r²SCAN gives GaAlSe$_3$ [R32, no. 155] a stiffness matrix element C13 of 43.03 GPa, a stiffness matrix element C33 of 144.1 GPa, a stiffness matrix element C44 of 24.86 GPa, a Poisson's ratio from the Hill-averaged bulk and shear moduli of 0.316, a polycrystalline longitudinal elastic wave velocity v$_l$ of 4.843 km s⁻¹ and a S-wave velocity of the polycrystalline material of 2.510 km s⁻¹.
GGA-PBEsol gives NbNi2Ag [P4/mmm] a stiffness matrix element C13 of 160.2 GPa, a stiffness matrix element C33 of 211.3 GPa, a stiffness matrix element C44 of 89.24 GPa, a Poisson's ratio from the Hill-averaged bulk and shear moduli of 0.370, a polycrystalline longitudinal elastic wave velocity v$_l$ of 5.027 km s⁻¹ and a S-wave velocity of the polycrystalline material of 2.282 km s⁻¹.